First-principles data

We ran GGA-PBE on In7 Ni4 Sb1 (R3m) and found that its volume is 20.4 Å³ per atom.
When ZrSiGeO6 (P2) is calculated with rigid-ion Morse (force field) (remark: without LO-TO splitting), the top optical phonon is 1073 cm⁻¹.
We ran HSE06@PBE on TlNaCl2 (R-3m) and found that its calculated band gap is 4.09 eV.
When hexagonal YH3O3 (P6_3/m) is calculated with GGA-PBE, the calculated smallest direct gap is 3.781 eV.